Crystal	Space group	Case	Functional	Remark	Result
HfO4Si	I41/amd	substitutional nitrogen on the oxygen site complexed with substitutional titanium on the hafnium site, most favourable atomic arrangement for each defect charge	DFT-r2SCAN	not checked against measurements	relaxation volume at charge -1, Fermi level at the top of the valence band -2.2 Å3; V_rel (q = -1, EF = CBM) -6.2 Å3; rate of change of the formation energy with equibiaxial tensile strain in (001), charge -1, Fermi level at the top of the valence band 90 meV/%; minimum ∂E_form/∂ε over orientations, uniaxial tension along [100] with lateral relaxation, charge state -1, Fermi level at Ev 39 meV/%; maximum strain derivative of the defect formation energy over orientations, uniaxial tension along [100], charge state -1, Fermi level at the VBM 46 meV/%
GeSe in non-crystalline form	-	reaction Ge-Se + NH3 → Ge-NH2 + H-Se of one molecule with one Ge-Se bond, for cleavage of one representative 2.4 Å bond between the attacked Ge, bound to 2 Se and 2 Ge, and the leaving Se, bridging 2 Ge at 96°	PBE0-D3(BJ) on r2SCAN+rVV10 geometries	barely checked against measurements; a learned potential made the glass; probably about 0.2 eV too low, to judge by coupled cluster on molecules; the highest of 2 saddles; the attacked bond doesn't fully break	energy of the activated complex relative to the free gas and the bare glass 1.84 eV
the reaction SiF(CH3)2* → Si(CH3)2* + F* on Pt(111)	-	-	rev-vdW-DF2	not checked against measurements	reaction energy at infinite separation of the adsorbed species 1.46 eV
amorphous In-Ga-Zn oxide (In:Ga:Zn = 4:1:1)	-	O atom (bonded to 4 In; to 3 In without the defect; 3.28 Å from the defect) at an O vacancy (charge 0; the missing O was bonded to 4 In; nearest metals In at 1.8 Å, In at 2.1 Å, In at 2.2 Å, In at 2.8 Å and In at 3.5 Å)	LAK on r2SCAN geometries	such values missed their lab check; a learned potential made the glass; includes a lasting rearrangement of the glass	¹⁷O C_Q -2.01 MHz